Calculated properties

Within DD-PBE0 on HSE06 geometries, Cu on Ge's site in diamond-cubic Ge (space group Fd-3m) (at the measured lattice, charge -2, spin 1/2, about Cs symmetry, nucleus: Ge with 4 Ge at 2.45 to 2.46 Å, 4.1 Å from the atom with the most spin, mean of 2 alike) (remark: probably depends on the cell's size; sensitive to the k-mesh; the isotropic part lacks core polarization) is found to have an isotropic ⁷³Ge hyperfine coupling a of -5.70 MHz and an axial ⁷³Ge hyperfine coupling b (A∥ = a + 2b) of -1.77 MHz.
Within PBEsol on HSE06 geometries, Al on Ge's site next to Y on Ge's site in alpha-quartz GeO2 (space group P3121) (charge -1, spin 1/2, about C1 symmetry, nucleus: Ge with 4 O at 1.72 to 1.75 Å, 3.09 Å from the atom with the most spin) (remark: the isotropic part lacks core polarization) is found to have an isotropic ⁷³Ge hyperfine coupling a of 0.65 MHz and an axial ⁷³Ge hyperfine coupling b (A∥ = a + 2b) of -0.11 MHz.